Computed values

- subsurface chlorine occupying an interstitial position in Ta(110), areal chlorine concentration 1.6 nm⁻², lowest-energy configuration with the atom 2.15–4.3 Å below the surface: rev-vdW-DF2 vibrational frequency of Cl in the fixed host (lowest of three modes) 309 cm⁻¹, vibrational frequency of Cl in the fixed host (middle of three modes) 315 cm⁻¹, vibrational frequency of Cl in the fixed host (highest of three modes) 503 cm⁻¹